{"formula": "UHSeS", "sg": "R3m, No. 160", "xc": "r2SCAN+rVV10", "E_VBM − E_VBM(opposite spin) [eV]": 0.79, "E_CBM(opposite spin) − E_CBM [eV]": 0.68}
{"formula": "YMg5Pd", "sg": "Cmcm", "xc": "DFT-r2SCAN", "B0 [GPa]": 52}
{"formula": "C6H8ClNO2", "sg": "P21/c, No. 14", "xc": "r2SCAN+rVV10", "first-neighbor distance r(H–O) [Å]": 0.99, "first-neighbor distance r(H–N) [Å]": 1.04, "first-neighbor distance r(C–H) [Å]": 1.08, "first-neighbor distance r(C–N) [Å]": 1.34, "first-neighbor distance r(H–Cl) [Å]": 2.03}
{"formula": "Y6Ni2Ag", "sg": "Immm", "xc": "DFT-r2SCAN", "ratio of absorption cross-section to particle volume for a small sphere suspended in water at wavelengths of 400 to 700 nm [μm²/μm³]": 20, "ratio of absorption cross-section to particle volume for a small sphere suspended in water at wavelengths of 700 to 1350 nm [μm²/μm³]": 5.3}